When C on Si's site with added H near the interface of nitrided SiO2 on the polar faces of 4H-SiC (d = 3.2 Å into 4H-SiC, interface 1, 4H-SiC (0001) (Si face)/nitrided SiO2) is calculated with DFT (r2SCAN) (remark: one site in one model; the passivant doesn't stay bonded at the defect; the same calculation in HSE06 missed its lab check), the transition level above valence band of 4H-SiC (+1/0) is 1.18 eV and the transition level above valence band of 4H-SiC (0/-1) is 1.59 eV.